r²SCAN gives the (100) monoclinic CoRu<sub>3</sub>Ga surface (Cm, monoclinic) a ΔE_H* (r2SCAN) of -0.44 eV, a ΔE_N* (r2SCAN) of -0.84 eV and a difference in adsorption energies (H minus N) at the r²SCAN level of 0.399 eV. r²SCAN predicts that the (0001) hexagonal MnNb<sub>4</sub>S<sub>8</sub> surface (P6<sub>3</sub>/mmc, hexagonal) has a ΔE_H* (r2SCAN) of 0.14 eV, an OH adsorption energy using the regularized-restored SCAN (r²SCAN) functional of -0.66 eV and a r²SCAN adsorption energy difference ΔE_H − ΔE_OH of 0.80 eV. r²SCAN predicts that the (101) tetragonal NiPtSn<sub>4</sub> surface (P4/mmm, tetragonal) (slab: large) has a ΔE_H* (r2SCAN) of 0.02 eV, a ΔE_O* (r2SCAN) of 0.92 eV and a difference in adsorption energies (H minus O) at the r²SCAN level of -0.90 eV. r²SCAN gives monoclinic Pd<sub>4</sub>Ag<sub>3</sub> (C2/m, monoclinic) (slab: large) a ΔE_H* (r2SCAN) of -0.72 eV. r²SCAN predicts that the (11-21) hexagonal HfNiAl surface (P-62m, hexagonal) has a ΔE_H* (r2SCAN) of -1.13 eV. r²SCAN predicts that the (010) orthorhombic ZrGe<sub>3</sub> surface (Cmcm, orthorhombic) has a ΔE_H* (r2SCAN) of -0.41 eV. r²SCAN gives the (10-10) trigonal Hf<sub>3</sub>TaFe<sub>8</sub> surface (P3m1, trigonal) a ΔE_H* (r2SCAN) of -1.06 eV, a ΔE_S* (r2SCAN) of -3.61 eV and a difference in adsorption energies (H minus S) at the r²SCAN level of 2.55 eV. r²SCAN predicts that the (012) monoclinic MnCo<sub>3</sub>B<sub>4</sub> surface (Pm, monoclinic) has a ΔE_H* (r2SCAN) of -0.392 eV, a CO adsorption energy using the regularized-restored SCAN (r²SCAN) functional of -1.24 eV and a r²SCAN adsorption energy difference ΔE_H − ΔE_CO of 0.85 eV. r²SCAN gives the (10-10) hexagonal ScTaN<sub>2</sub> surface (P6<sub>3</sub>/mmc, hexagonal) a ΔE_H* (r2SCAN) of -1.05 eV. r²SCAN predicts that the (310) tetragonal La<sub>5</sub>InSe<sub>4</sub> surface (I4/m, tetragonal) has a ΔE_H* (r2SCAN) of -0.28 eV. r²SCAN gives the (121) surface of Pt4Cu (I4/m) a ΔE_H* (r2SCAN) of -0.58 eV, a CO adsorption energy using the regularized-restored SCAN (r²SCAN) functional of -2.026 eV and a r²SCAN adsorption energy difference ΔE_H − ΔE_CO of 1.45 eV. r²SCAN predicts that orthorhombic Zr<sub>3</sub>GaC (Cmcm, orthorhombic) (remark: −1.23 eV and −1.32 eV on other faces) has a ΔE_H* (r2SCAN) of -0.79 eV. r²SCAN gives the (100) orthorhombic V<sub>11</sub>Ge<sub>8</sub> surface (Pnma, orthorhombic) a ΔE_H* (r2SCAN) of -0.94 eV, a ΔE_Cl* (r2SCAN) of -1.98 eV and a difference in adsorption energies (H minus Cl) at the r²SCAN level of 1.05 eV. r²SCAN gives the (121) tetragonal Ti<sub>2</sub>Ga<sub>3</sub> surface (P4/m, tetragonal) a ΔE_H* (r2SCAN) of -0.75 eV, a ΔE_S* (r2SCAN) of -2.51 eV and a difference in adsorption energies (H minus S) at the r²SCAN level of 1.76 eV. r²SCAN gives the (111) orthorhombic Pd<sub>3</sub>Cu<sub>13</sub> surface (Amm2, orthorhombic) a ΔE_H* (r2SCAN) of -0.44 eV, an OOH adsorption energy using the regularized-restored SCAN (r²SCAN) functional of 3.16 eV and a r²SCAN adsorption energy difference ΔE_H − ΔE_OOH of -3.60 eV. r²SCAN gives the (10-10) Ti<sub>2</sub>InN MAX phase surface a ΔE_H* (r2SCAN) of -0.55 eV, an OH adsorption energy using the regularized-restored SCAN (r²SCAN) functional of -1.606 eV and a r²SCAN adsorption energy difference ΔE_H − ΔE_OH of 1.06 eV. r²SCAN predicts that the (112) surface of GdPd2Si2 (I4/mmm) has a ΔE_H* (r2SCAN) of -0.44 eV, a CO adsorption energy using the regularized-restored SCAN (r²SCAN) functional of -1.134 eV and a r²SCAN adsorption energy difference ΔE_H − ΔE_CO of 0.69 eV. r²SCAN gives the (0001) surface of Hf2Ta2C3 (R-3m) (slab: large) a ΔE_H* (r2SCAN) of -1.264 eV. r²SCAN gives Ti3CO2 (Fddd) a ΔE_H* (r2SCAN) of -0.37 eV. r²SCAN predicts that Zr3Pt4 (R-3) has a ΔE_H* (r2SCAN) of -0.63 eV. r²SCAN predicts that the (10-17) surface of Ti2Ta2C3 (R-3m) (slab: large) has a ΔE_H* (r2SCAN) of -1.49 eV, a ΔE_Cl* (r2SCAN) of -2.78 eV and a difference in adsorption energies (H minus Cl) at the r²SCAN level of 1.29 eV. r²SCAN gives the (210) orthorhombic FeCoP surface (Pnma, orthorhombic) a ΔE_H* (r2SCAN) of -0.65 eV, a ΔE_N* (r2SCAN) of -0.05 eV and a difference in adsorption energies (H minus N) at the r²SCAN level of -0.60 eV. r²SCAN gives the (010) orthorhombic RaCa<sub>2</sub>Pt surface (Cmcm, orthorhombic) a ΔE_H* (r2SCAN) of -0.59 eV, a CO adsorption energy using the regularized-restored SCAN (r²SCAN) functional of -1.653 eV and a r²SCAN adsorption energy difference ΔE_H − ΔE_CO of 1.06 eV. r²SCAN gives the (112) surface of ThNi2P2 (P4/nmm) (slab: large) a ΔE_H* (r2SCAN) of -0.493 eV. r²SCAN predicts that hexagonal TmZr<sub>3</sub> (P6<sub>3</sub>/mmc, hexagonal) (remark: −1.26 eV on another face) has a ΔE_H* (r2SCAN) of -1.04 eV. r²SCAN predicts that the (001) surface of Ti6In2O (C2/m) has a ΔE_H* (r2SCAN) of -1.33 eV. r²SCAN predicts that the (100) monoclinic Ba<sub>3</sub>Ir<sub>2</sub>Ga surface (P2<sub>1</sub>/c, monoclinic) has a ΔE_H* (r2SCAN) of -0.777 eV. r²SCAN gives the (0001) surface of HfMnNi6 (P63/mmc) (slab: large) a ΔE_H* (r2SCAN) of -0.81 eV, a CO adsorption energy using the regularized-restored SCAN (r²SCAN) functional of -2.134 eV and a r²SCAN adsorption energy difference ΔE_H − ΔE_CO of 1.32 eV. r²SCAN gives the (010) perovskite CaRhO<sub>3</sub> surface a ΔE_H* (r2SCAN) of -1.67 eV. r²SCAN gives the (110) theta-CuAl<sub>2</sub> surface (I4/mcm, tetragonal) a ΔE_H* (r2SCAN) of -0.297 eV, a CO adsorption energy using the regularized-restored SCAN (r²SCAN) functional of -0.61 eV and a r²SCAN adsorption energy difference ΔE_H − ΔE_CO of 0.31 eV. r²SCAN gives the (101) facet of tetrataenite (FeNi) a ΔE_H* (r2SCAN) of -0.63 eV, a ΔE_S* (r2SCAN) of -2.126 eV and a difference in adsorption energies (H minus S) at the r²SCAN level of 1.49 eV. r²SCAN predicts that the (130) orthorhombic Zr<sub>3</sub>ZnO surface (Cmcm, orthorhombic) has a ΔE_H* (r2SCAN) of -1.23 eV.